Calculated properties

At the MACE-MPA-0 (machine-learned potential) level, CoAgAl (space group I4mm) shows a polycrystalline shear modulus in the Voigt-Reuss-Hill approximation of 51.15 GPa, a polycrystalline Young's modulus (Hill) of 134.2 GPa, an elastic stiffness coefficient c11 of 180.7 GPa, an elastic stiffness coefficient c12 of 72.73 GPa, an elastic stiffness coefficient c13 of 103.7 GPa and an elastic stiffness coefficient c33 of 147.3 GPa.
According to PBEsol, Sc3AlO6 (space group Cmc21) has a polycrystalline shear modulus in the Voigt-Reuss-Hill approximation of 75.03 GPa, a polycrystalline Young's modulus (Hill) of 196.7 GPa and a VRH Poisson's ratio of 0.311.
According to PET-MAD-S 1.6+D3(BJ) (machine-learned potential), ordered Si0.25Ge0.75S2 (space group P1) has a polycrystalline shear modulus in the Voigt-Reuss-Hill approximation of 10.17 GPa, a polycrystalline Young's modulus (Hill) of 25.37 GPa, a Γ-point frequency of the computational cell's topmost phonon branch of 548.6 cm⁻¹, a ΔE_mix vs. P21/c SiS2 and P21/c GeS2 of 0.105 meV atom⁻¹ and a VRH Poisson's ratio of 0.248.
According to PET-OMAD-S (machine-learned potential), Mg2Ir2Li3Zn (space group C222) has a polycrystalline shear modulus in the Voigt-Reuss-Hill approximation of 33.48 GPa, a polycrystalline Young's modulus (Hill) of 88.94 GPa, a Γ-point frequency of the computational cell's topmost phonon branch of 461.5 cm⁻¹, a VRH Poisson's ratio of 0.328, a longitudinal wave speed c_L in a polycrystal of 4.147 km s⁻¹ and an aggregate shear-wave velocity V_S of 2.098 km s⁻¹.
At the HSE06 level, Mg2GeO4 (space group Fd-3m) shows a polycrystalline shear modulus in the Voigt-Reuss-Hill approximation of 109.7 GPa, a polycrystalline Young's modulus (Hill) of 273.6 GPa, an elastic stiffness coefficient c11 of 298.9 GPa, an elastic stiffness coefficient c12 of 120.6 GPa, an elastic stiffness coefficient c44 of 126.0 GPa and a VRH Poisson's ratio of 0.247. As measured, Mg2GeO4 (Fd-3m) has a shear modulus of 110 GPa (spinel, single crystal, 298 K), a C11 of 300 GPa (spinel, single crystal, 298 K), a C12 of 118 GPa (spinel, single crystal, 298 K) and a C44 of 126 GPa (spinel, single crystal, 298 K).
At the r2SCAN level, CsCaHF2 (space group P4/mmm) shows a polycrystalline shear modulus in the Voigt-Reuss-Hill approximation of 27.56 GPa, a polycrystalline Young's modulus (Hill) of 68.00 GPa, an elastic stiffness coefficient c11 of 104.7 GPa, an elastic stiffness coefficient c12 of 26.78 GPa, an elastic stiffness coefficient c13 of 18.19 GPa and an elastic stiffness coefficient c33 of 61.65 GPa.
According to LDA, CdSnSb2 (space group I-42d) has a polycrystalline shear modulus in the Voigt-Reuss-Hill approximation of 21.02 GPa, a polycrystalline Young's modulus (Hill) of 54.75 GPa, an elastic stiffness coefficient c11 of 65.35 GPa, an elastic stiffness coefficient c12 of 37.08 GPa, an elastic stiffness coefficient c13 of 36.76 GPa and an elastic stiffness coefficient c33 of 64.17 GPa.
At the MACE-MPA-0 (machine-learned potential) level, MgScNi (space group P-62m) shows a polycrystalline shear modulus in the Voigt-Reuss-Hill approximation of 28.89 GPa, a polycrystalline Young's modulus (Hill) of 76.87 GPa, an elastic stiffness coefficient c11 of 103.4 GPa, an elastic stiffness coefficient c12 of 54.72 GPa, an elastic stiffness coefficient c13 of 67.08 GPa and an elastic stiffness coefficient c33 of 95.88 GPa.